Q: What does PBEsol+DMFT give for the V_Cu^0 defect in Ni7Cu2 [P-31m] (supercell of 27 atoms)?
A: The largest lasting magnetic moment of any d shell in the paramagnetic regime is 0.435 Bohr magnetons and the maximum equal-time d-shell moment is 1.041 Bohr magnetons.

Q: What does PBEsol+DMFT give for D03 Fe3Si?
A: The largest lasting magnetic moment of any d shell in the paramagnetic regime is 2.303 Bohr magnetons and the maximum equal-time d-shell moment is 2.579 Bohr magnetons.

Q: What does PBEsol+DMFT give for the Cu_Co defect (site 3 of 3) in FeCo3B4 [Pm] (dopant: Cu, 16.7%)?
A: The largest lasting magnetic moment of any d shell in the paramagnetic regime is 0.460 Bohr magnetons and the maximum equal-time d-shell moment is 1.760 Bohr magnetons.

Task: estimate the PBEsol+DMFT result for the V_Cu^0 defect (site 2 of 3) in Na8Cu5O10 [Cm] (supercell of 46 atoms).
Answer: largest lasting magnetic moment of any d shell in the paramagnetic regime 0.528 Bohr magnetons and maximum equal-time d-shell moment 0.863 Bohr magnetons

Q: What does PBEsol+DMFT give for NbCrS5 [P21/m]?
A: The largest lasting magnetic moment of any d shell in the paramagnetic regime is 2.885 Bohr magnetons and the maximum equal-time d-shell moment is 3.166 Bohr magnetons.

Q: What does PBEsol+DMFT give for CrN2 [P6_3/mmc]?
A: The largest lasting magnetic moment of any d shell in the paramagnetic regime is 0.000 Bohr magnetons and the maximum equal-time d-shell moment is 1.823 Bohr magnetons.

Q: What does PBEsol+DMFT give for the V_Sr^0 defect (next to 4 Rh and 4 Si) in ordered SrRhGe0.5Si0.5 [P4mm] (supercell of 24 atoms)?
A: The largest lasting magnetic moment of any d shell in the paramagnetic regime is 0.043 Bohr magnetons and the maximum equal-time d-shell moment is 1.154 Bohr magnetons.

Q: What does PBEsol+DMFT give for the Ir_Ru defect in Ca6RuO8 [Fm-3m] (1 out of 4)?
A: The largest lasting magnetic moment of any d shell in the paramagnetic regime is 1.961 Bohr magnetons and the maximum equal-time d-shell moment is 2.275 Bohr magnetons.

Task: estimate the PBEsol+DMFT result for the (10-10) surface of Mg2RuGa [P63/mmc] (3.7 Å film).
Answer: largest lasting magnetic moment of any d shell in the paramagnetic regime 0.069 Bohr magnetons, maximum equal-time d-shell moment 1.312 Bohr magnetons and effective mass enhancement 1.107

Task: estimate the PBEsol+DMFT result for a two-dimensional crystal of VSnS2Se2 [P2/m] (1L).
Answer: largest lasting magnetic moment of any d shell in the paramagnetic regime 0.823 Bohr magnetons, maximum equal-time d-shell moment 1.921 Bohr magnetons and effective mass enhancement 1.827

Q: What does PBEsol+DMFT give for Nb2Au [P4/nmm]?
A: The largest lasting magnetic moment of any d shell in the paramagnetic regime is 0.140 Bohr magnetons, the maximum equal-time d-shell moment is 1.771 Bohr magnetons and the effective mass enhancement is 1.115.

Q: What does PBEsol+DMFT give for W2VSnS8 [Cm]?
A: The largest lasting magnetic moment of any d shell in the paramagnetic regime is 0.407 Bohr magnetons and the maximum equal-time d-shell moment is 1.858 Bohr magnetons.

Q: What does PBEsol+DMFT give for TaNb6MoC4 [P3m1]?
A: The largest lasting magnetic moment of any d shell in the paramagnetic regime is 0.104 Bohr magnetons and the maximum equal-time d-shell moment is 1.746 Bohr magnetons.

Q: What does PBEsol+DMFT give for MnPd9Ag2 [P4/mmm]?
A: The largest lasting magnetic moment of any d shell in the paramagnetic regime is 4.190 Bohr magnetons and the maximum equal-time d-shell moment is 4.263 Bohr magnetons.

Q: What does PBEsol+DMFT give for Co3Cu4Ni [Pm]?
A: The largest lasting magnetic moment of any d shell in the paramagnetic regime is 1.233 Bohr magnetons, the maximum equal-time d-shell moment is 1.703 Bohr magnetons and the effective mass enhancement is 3.013.

Task: estimate the PBEsol+DMFT result for Rh4PdPt3O8 [R-3m].
Answer: largest lasting magnetic moment of any d shell in the paramagnetic regime 0.173 Bohr magnetons, maximum equal-time d-shell moment 1.029 Bohr magnetons and effective mass enhancement 1.135